Calculated properties

Crystal, Space group, Case, Method, Formation energy [eV/atom]
CuAlO2, R-3m, no spin, r2SCAN, -2.00
hexagonal YCuSi, "P63/mmc, hexagonal", -, r2SCAN, -0.74